We ran HISS on the orthorhombic ZnCdS₂ (0 1 0) surface (Pna2₁, no. 33) (11.9 Å thick) and found that its ionization energy is 7.13 eV. When the tetragonal SnHg₂SiAs₄ (1 0 0) surface (I4̄, no. 82) (15.0 Å thick) is calculated with DFT (PBEsol), the ionization energy is 4.72 eV. We ran HISS+SOC on the rhombohedral Bi₆Ca₈Sr (0001) surface (R3̄, no. 148) (14.5 Å thick) and found that its ionization energy is 3.46 eV. When the trigonal Ca₃N₂ (101̄1) surface (P3̄m1, no. 164) (17.8 Å thick) is calculated with r2SCAN meta-GGA, the ionization energy is 2.47 eV. We ran HSE06 hybrid DFT on the InLiSi₂O₆ clinopyroxene (0 0 1) surface (7.6 Å thick) and found that its ionization energy is 7.06 eV. We ran HSE06 hybrid DFT on the (110) surface of Sr2RuH6 (Fm-3m) (8.0 Å film) and found that its ionization energy is 4.74 eV. When the (001) surface of IrAsTe (P213) (9.2 Å film) is calculated with HISS, the ionization energy is 5.40 eV. We ran DFT (PBEsol) on the orthorhombic TlRbCsSb (1 0 0) surface (Imm2, no. 44) (6.9 Å thick) and found that its ionization energy is 2.18 eV. We ran PBEsol+D3 on the trigonal Al₂B₂P₃As (112̄0) surface (P3m1, no. 156) (8.8 Å thick) and found that its ionization energy is 4.96 eV. We ran DFT (PBEsol) on the zircon-type VLuO₄ (1 0 0) surface (I4₁/amd, no. 141) (7.0 Å thick) and found that its ionization energy is 7.44 eV. When the (11-20) surface of SrIn2SnO6 (R-3) (8.3 Å film) is calculated with r2SCAN+rVV10, the ionization energy is 6.70 eV. We ran HISS on the (001) surface of CaGeO3 perovskite (Pnma) (5.3 Å film) and found that its ionization energy is 6.80 eV. When a 2D slab of rhombohedral Bi₂S₂Te (R3̄m, no. 166) (2-layer stack) is calculated with rVV10, the ionization energy is 6.20 eV. We ran HSE06 hybrid DFT on the trigonal SnPbS₂ (101̄0) surface (P3̄m1, no. 164) (8.3 Å thick) (remark: doubtful: the cells may differ in a second way, such as a distortion that only some of them made, so their differences needn't come from the stated change) and found that its ionization energy is 4.57 eV. When a 2D slab of monoclinic ZrHfS₂Se₂ (Cm, no. 8) (3-layer stack) is calculated with rev-vdW-DF2 (remark: doubtful), the ionization energy is 6.12 eV. We ran r2SCAN meta-GGA on the tetragonal Tl₂BeSiTe₄ (1 0 0) surface (I4̄2m, no. 121) (4.2 Å thick) and found that its ionization energy is 5.41 eV.